DFT results

With HSE06-D3(BJ)//r2SCAN+rVV10, we obtain for H2 adsorbed on methylated amorphous SiO2 (a model of SiOCH), with 2.8 Si-CH3 and 1.4 OH per nm², carrying the product of O-H* + Mo(NtBu)2(NMe2)2 → O-Mo(NtBu)2(NMe2)* + HNMe2 (1.45 nm² supercell) (remark: not checked against measurements; one patch of a glass that a learned potential made; the reference surface relaxed to a lower form; the slab may have a lower form) an adsorption energy for molecular (undissociated) adsorption, negative if favorable of -0.08 eV.
With optB88-vdW//r2SCAN+rVV10, we obtain for tetrakis(dimethylamido)hafnium adsorbed on a full inhibitor layer of acetylacetone (enol) (bound by Hacac + OH* → C5H7O2* + H2O; 3.3 per nm²), less one molecule per cell, on a-HfO2 with an OH site density of 6.7 sites/nm² (1.19 nm² supercell) (remark: not checked against measurements; one patch of a glass that a learned potential made) an adsorption energy for molecular (undissociated) adsorption, negative if favorable of -0.99 eV.
With HSE06-D3(BJ)//r2SCAN+rVV10, we obtain for HfCl4 adsorbed on a full inhibitor layer of butanethiol (bound by BuSH + OH* → C4H9S* + H2O; 2.7 per nm²) on a-TiO2 with an OH site density of 4.1 sites/nm² (1.46 nm² supercell) (remark: not checked against measurements; one patch of a glass that a learned potential made) an adsorption energy for molecular (undissociated) adsorption, negative if favorable of -2.26 eV.
Calculations on bis(dimethylamino)dimethylsilane adsorbed on bare Co(0001) (0.84 nm² cell) with r2SCAN+rVV10 (remark: crowded by its periodic images) yield an adsorption energy for molecular (undissociated) adsorption, negative if favorable of -1.42 eV.